Simulation summary

We ran HSE06 on r2SCAN geometries on an O atom (bonded to 1 Ga and 2 Zn; 2.73 Å from the defect) at an O vacancy (charge 0; the missing O was bonded to 2 In and 1 Ga; nearest metals Ga at 1.4 Å, In at 1.7 Å, In at 2.3 Å, Ga at 3.3 Å and Zn at 3.8 Å) in low-density a-InGaZnO<sub>4</sub> model with ρ = 4.75 g·cm⁻³ (remark: such values missed their lab check; a learned potential made the glass) and found that its ¹⁷O quadrupolar coupling constant C_Q is 4.64 MHz.